First-principles data

Q: What does HISS give for an O vacancy with added 2 H near the interface of orthorhombic Hf0.5Zr0.5O2(100) on amorphous SiO2 (0.7 Å into the orthorhombic Hf0.5Zr0.5O2 from interface 1) (remark: one site in one model; the same calculation in HSE06 missed its lab check)?
A: The CTL (+2/0) relative to the o-Hf0.5Zr0.5O2 VBM is 4.98 eV.

Task: estimate the RPBE ΔSCF on r²SCAN+rVV10 geometries result for a surface Ta atom (bonded to 5 N, and to Cl of the adsorbate; 0.7 Å below the adsorbate-free surface's top heavy atom; one of 2 alike) beside intact adsorbed MoO2Cl2 on clean, distorted cubic TaN(100) surface (coverage 0.65 per nm²) (remark: its lab check passed, but had no case like this; the thin slab distorts; the surface is metastable, as it has a lower form; the slab is probably too thin, so it may be 0.4 eV off).
Answer: ΔBE(Ta 4f7/2) vs. the substrate peak 0.05 eV